SrPtCuGa2 (space group P4/nmm) (+1% biaxial strain in the (001) plane) was studied in HSE06, where its atomic volume equals 19.8 Å^3/atom. Within PET-MAD-S 1.6 (machine-learned potential), BC8 elemental silicon (under uniaxial strain of +1.2% in the [001] direction) is found to have a strain energy per atom of 1.245 meV atom⁻¹ and an applied uniaxial stress (σ > 0 for tension) of 1.832 GPa. Within PBEsol, rhombohedral Sc8Si4TeSe3 (space group R-3m) is found to have a computed energy band gap of 0.00 eV. VPd4Au3 (space group Fmmm) (-2% biaxial strain in the (001) plane) was studied in PBEsol, where its atomic volume equals 15.0 Å^3/atom. Ag5Al4 (space group Immm) was studied in vdW-DF-cx, where its density of states within about 0.2 eV of the Fermi energy equals 0.357 states/eV per atom. Within BEEF-vdW, tetragonal CsClF (space group I4/mmm) is found to have a Voigt–Reuss–Hill shear modulus of 6.22 GPa, a Young's modulus E in the Hill approximation of 16.49 GPa, a C11 of 23.44 GPa, a C12 of 11.37 GPa and a C13 of 9.17 GPa. hexagonal Cu2Ba2PAs (space group P-6m2) was studied in PBEsol, where its reflectance at 589 nm equals 40.61 %, its refractive index n (λ = 589 nm) equals 3.274, its k (589 nm) equals 1.945 and its k (193 nm) equals 1.695. tetragonal Sc2Ca3O6 (space group I4/mmm) was studied in mBJ, where its computed energy band gap equals 4.87 eV.